Simulation summary

[a learned potential, which relaxed it where DFT didn't] Mo2RuB2 (P4/mbm): MLFF-relaxed volume = 10.95 Å^3/atom, energy of formation from structural optimisation using only a machine-learning force field = -0.304 eV/atom, energy above the convex hull after relaxation with a machine-learned potential alone = 88 meV atom⁻¹
[the learned potential PET-MAD, at its own relaxed structure and not DFT's] Li3PaO4 (Pm-3n): MLFF-relaxed volume = 9.94 Å^3/atom, energy of formation from structural optimisation using only a machine-learning force field = -2.681 eV/atom, energy above the convex hull after relaxation with a machine-learned potential alone = 249 meV atom⁻¹
[a learned potential, which relaxed it where DFT didn't] CaAg2As2 (I4/mmm): MLFF-relaxed volume = 20.74 Å^3/atom, energy of formation from structural optimisation using only a machine-learning force field = -0.392 eV/atom, energy above the convex hull after relaxation with a machine-learned potential alone = 123 meV atom⁻¹
[a learned potential, which relaxed it where DFT didn't] potassium bismuth cobalt oxide (KBiCo2O6) (P312, trigonal): MLFF-relaxed volume = 14.60 Å^3/atom, energy of formation from structural optimisation using only a machine-learning force field = -1.290 eV/atom, energy above the convex hull after relaxation with a machine-learned potential alone = 25 meV atom⁻¹
[a learned potential, which relaxed it where DFT didn't] nickel copper beryllium silicide (Ni2CuBe2Si) (P-3m1, trigonal): MLFF-relaxed volume = 9.81 Å^3/atom, energy of formation from structural optimisation using only a machine-learning force field = -0.342 eV/atom, energy above the convex hull after relaxation with a machine-learned potential alone = 29 meV atom⁻¹
[a learned potential, which relaxed it where DFT didn't] lithium lanthanum rhodium hydride (LiLaRhH6) (Pmmm, orthorhombic): MLFF-relaxed volume = 10.91 Å^3/atom, energy of formation from structural optimisation using only a machine-learning force field = -0.394 eV/atom, energy above the convex hull after relaxation with a machine-learned potential alone = 109 meV atom⁻¹
[a learned potential, which relaxed it where DFT didn't] scandium niobium gallium silicide (ScNb5GaSi3) (Amm2, orthorhombic): MLFF-relaxed volume = 16.25 Å^3/atom, energy of formation from structural optimisation using only a machine-learning force field = -0.647 eV/atom, energy above the convex hull after relaxation with a machine-learned potential alone = 54 meV atom⁻¹
[a learned potential, which relaxed it where DFT didn't] barium rhodium hydride (BaRhH3) (Pm-3m, cubic): MLFF-relaxed volume = 11.68 Å^3/atom, energy of formation from structural optimisation using only a machine-learning force field = -0.459 eV/atom, energy above the convex hull after relaxation with a machine-learned potential alone = 72 meV atom⁻¹
[a learned potential, which relaxed it where DFT didn't] cobalt phosphide (Co2P) (Fm-3m, cubic): MLFF-relaxed volume = 11.30 Å^3/atom, energy of formation from structural optimisation using only a machine-learning force field = -0.549 eV/atom, energy above the convex hull after relaxation with a machine-learned potential alone = -66 meV atom⁻¹
[a learned potential, which relaxed it where DFT didn't] BiBF6 (P1, triclinic): MLFF-relaxed volume = 13.81 Å^3/atom, energy of formation from structural optimisation using only a machine-learning force field = -2.710 eV/atom, energy above the convex hull after relaxation with a machine-learned potential alone = 9 meV atom⁻¹
[a learned potential, which relaxed it where DFT didn't] bismuth nickel sulfide (Bi2Ni7S6) (P1, triclinic): MLFF-relaxed volume = 16.43 Å^3/atom, energy of formation from structural optimisation using only a machine-learning force field = -0.333 eV/atom, energy above the convex hull after relaxation with a machine-learned potential alone = 74 meV atom⁻¹
[a learned potential, which relaxed it where DFT didn't] intermetallic TaBeZn (Imma, orthorhombic): MLFF-relaxed volume = 13.06 Å^3/atom, energy of formation from structural optimisation using only a machine-learning force field = -0.127 eV/atom, energy above the convex hull after relaxation with a machine-learned potential alone = 49 meV atom⁻¹
[a learned potential, which relaxed it where DFT didn't] Ca3Y5As4 (R-3m): MLFF-relaxed volume = 30.40 Å^3/atom, energy of formation from structural optimisation using only a machine-learning force field = -1.131 eV/atom, energy above the convex hull after relaxation with a machine-learned potential alone = 53 meV atom⁻¹
[the learned potential PET-MAD, at its own relaxed structure and not DFT's] hafnium iridium arsenide (HfIrAs) (P63mc, hexagonal): MLFF-relaxed volume = 17.31 Å^3/atom, energy of formation from structural optimisation using only a machine-learning force field = -0.816 eV/atom, energy above the convex hull after relaxation with a machine-learned potential alone = 151 meV atom⁻¹
[a learned potential, which relaxed it where DFT didn't] La2IrI2 (P63/mmc): MLFF-relaxed volume = 34.20 Å^3/atom, energy of formation from structural optimisation using only a machine-learning force field = -1.118 eV/atom, energy above the convex hull after relaxation with a machine-learned potential alone = 186 meV atom⁻¹
[a learned potential, which relaxed it where DFT didn't] Mg2Rh2Ge (P4/mbm): MLFF-relaxed volume = 16.24 Å^3/atom, energy of formation from structural optimisation using only a machine-learning force field = -0.549 eV/atom, energy above the convex hull after relaxation with a machine-learned potential alone = 50 meV atom⁻¹
[a learned potential, which relaxed it where DFT didn't] zirconium copper phosphide (ZrCuP) (P63/mmc, hexagonal): MLFF-relaxed volume = 14.98 Å^3/atom, energy of formation from structural optimisation using only a machine-learning force field = -0.879 eV/atom, energy above the convex hull after relaxation with a machine-learned potential alone = 140 meV atom⁻¹
[a learned potential, which relaxed it where DFT didn't] CsSiI3 (Pm-3m, cubic): MLFF-relaxed volume = 37.72 Å^3/atom, energy of formation from structural optimisation using only a machine-learning force field = -0.788 eV/atom, energy above the convex hull after relaxation with a machine-learned potential alone = 152 meV atom⁻¹
[a learned potential, which relaxed it where DFT didn't] CaRh4Si3P3 (P-6m2, hexagonal): MLFF-relaxed volume = 14.56 Å^3/atom, energy of formation from structural optimisation using only a machine-learning force field = -0.604 eV/atom, energy above the convex hull after relaxation with a machine-learned potential alone = 268 meV atom⁻¹
[a learned potential, which relaxed it where DFT didn't] magnesium copper aluminum silicide (Mg3CuAl3Si2) (P-62m, hexagonal): MLFF-relaxed volume = 16.82 Å^3/atom, energy of formation from structural optimisation using only a machine-learning force field = -0.137 eV/atom, energy above the convex hull after relaxation with a machine-learned potential alone = 16 meV atom⁻¹
[a learned potential, which relaxed it where DFT didn't] intermetallic HfIrZn (Cmcm, orthorhombic): MLFF-relaxed volume = 16.70 Å^3/atom, energy of formation from structural optimisation using only a machine-learning force field = -0.778 eV/atom, energy above the convex hull after relaxation with a machine-learned potential alone = -90 meV atom⁻¹
[a learned potential, which relaxed it where DFT didn't] intermetallic TaRhZn (P4/mmm, tetragonal): MLFF-relaxed volume = 15.09 Å^3/atom, energy of formation from structural optimisation using only a machine-learning force field = -0.332 eV/atom, energy above the convex hull after relaxation with a machine-learned potential alone = 129 meV atom⁻¹
[a learned potential, which relaxed it where DFT didn't] CaPt3In (R3m): MLFF-relaxed volume = 19.46 Å^3/atom, energy of formation from structural optimisation using only a machine-learning force field = -0.480 eV/atom, energy above the convex hull after relaxation with a machine-learned potential alone = 259 meV atom⁻¹
[a learned potential, which relaxed it where DFT didn't] titanium beryllium silicide (TiBeSi) (P-62m, hexagonal): MLFF-relaxed volume = 12.80 Å^3/atom, energy of formation from structural optimisation using only a machine-learning force field = -0.381 eV/atom, energy above the convex hull after relaxation with a machine-learned potential alone = 147 meV atom⁻¹